HSE06 hybrid DFT predicts that a (100)-oriented surface of ScRuNiSi2 [I-4m2] (7.7-Å-thick slab) (remark: doubtful: it includes the strain energy of another functional's geometry) has a surface formation energy of 2.27 J m⁻².
HSEsol predicts that the (010) surface of Hg2ZnS3 [Cmc21] (10.5 Å film) (remark: doubtful: it includes the strain energy of another functional's geometry) has a surface formation energy of 0.30 J m⁻².